Computed values

| formula | case | method | remark | result |
|---|---|---|---|---|
| a free-standing (100) film of 8 cation layers cut from tetragonal (P42/nmc) HfO2 | indexed on a 3.6 × 3.6 × 5.2 Å cell, with 1 NH3 taken up on each face per 37 Å² cell | r²SCAN on r²SCAN+rVV10 geometries | not checked against measurements; it may have no barrier to the lower form; rough, as the bare film leaves this phase; only metastable | [E(slab + n NH3) − E(bare slab) − n E(NH3)]/n -0.728 eV |
| a free-standing (001) film of 6 cation layers cut from polar orthorhombic (Pca21) ZrO2 | polar axis c, with 1 × (OH⁻ added on the positive face and H⁺ added on the negative face) per 27 Å² cell | HSE06 on r²SCAN+rVV10 geometries | not checked against measurements; rough, as the bare film leaves this phase | adsorption energy ΔE_ads of H2O on the bare slab, normalized per pair of surface charges added (negative if stabilizing) -0.935 eV |
| free-standing Hf0.5Zr0.5O2 slab (parent phase: polar orthorhombic Pca21, orientation: (111), cation layers: 5) | polar axis c, Hf and Zr in alternate planes, with 6 H2O taken up on each face per 45 Å² cell | LDA on r²SCAN+rVV10 geometries | the same calculation in r2SCAN+rVV10 missed its lab check; includes the effect of the field from its faces' net charge | [E(slab + n H2O) − E(bare slab) − n E(H2O)]/n -1.358 eV |